Calculated properties

| formula | space group | case | method | remark | result | experimental value |
|---|---|---|---|---|---|---|
| NbMnN | No. 119 | - | DFT (PBEsol) | - | calculated band gap 0.00 eV | - |
| fluorite-type SrCl2 | Fm-3m | started as Pbcn | DFT (PBE) | doubtful: it includes the strain energy of another functional's geometry | E − E(Pnnm) -18.98 meV/atom | - |
| beta-CrPO4 | Cmcm | - | DFT (PBE) | not the ground state | harmonic average of the effective mass of holes over crystal directions 2.185 m0; highest spin moment of any atom 3.009 μ_B | ordered moment = 2.5 μB (β, CrVO4 type, for Cr, neutron diffraction) |
| B1 caesium bromide | - | - | PET-MAD-S 1.6 (machine-learned potential) | - | incompressibility 10 GPa | CsBr (CsCl structure, Pm-3m): bulk modulus = 15.93 GPa (293 K, adiabatic, ultrasonic pulse) |
| molybdenum(IV) selenide (MoSe₂) | - | sheet, with the lattice vectors of MoS₂ | revPBE | - | VBM depth below vacuum 5.06 eV | - |
| IrRhCo2 | R-3m | - | SevenNet-0 (machine-learned potential) | - | lowest zone-center optical phonon frequency (negative if imaginary) 58.42 cm⁻¹ | - |
| GaSb₃SeTe₅ | No. 44 | - | DFT (PBEsol) | - | largest Ga–ligand distance in the first coordination shell 3.064 Å | - |
| BaNi₂As₂ | No. 12 | +2% biaxial (001) strain at constant perpendicular cell length | CHGNet 0.3.0 (machine-learned potential) | - | strain energy Es 4.842 meV/atom; average in-plane stress (σxx + σyy)/2 (tensile > 0) 1.903 GPa | - |